Within DD-PBE0 on HSE06 geometries, germanium-site palladium (PdGe) in argutite (GeO<sub>2</sub>) (charge -1, spin 1/2, about C2h symmetry, nucleus: Ge with 6 O at 1.87 to 1.92 Å, 3.42 Å from the atom with the most spin, mean of 2 alike) is found to have a germanium-73 quadrupole coupling constant (QCC) of 13.4 MHz and a Voronoi spin population of the atom of 0.001 electrons.